DFT results

Formula, Space group, System, Method, Remark, Result
FrCuS, Cmcm, -, DD-r2SCANH, -, calculated band gap 3.48 eV
SiO2, I-42d, "+3% uniaxial strain along [110], other dimensions held", r2SCAN+D3(BJ), -, strain energy 2.280 meV atom⁻¹; uniaxial stress (tension positive) 1.676 GPa
V3Co2Ir, C2/m, -, DFT-LDA, doubtful: it includes the strain energy of another functional's geometry, mixing energy relative to VIr and VCo in the P4/mmm structure -1.596 meV atom⁻¹
In2CuAgNi2, P3m1, -2% biaxial strain in the (11-20) plane, DFT (PBEsol), without LO-TO splitting, highest optical phonon frequency at Γ 231 cm-1
Ga2SrH6, R3m, -, HSE06+D3(BJ), -, calculated direct band gap 3.050 eV
NiCuPt2Zr8, I4/mmm, -, MACE-MPA-0 (machine-learned potential), -, average volume per atom 19.6 Å³ per atom
AgNiTi2, Fm-3m, on the lattice of Sc2NiAg, PBEsol+SOC, -, magnetic moment 0.47 μ_B/atom
BiAg3Te4, C2/m, -, HSE06 hybrid DFT, without LO-TO splitting, highest optical phonon frequency at Γ 170 cm-1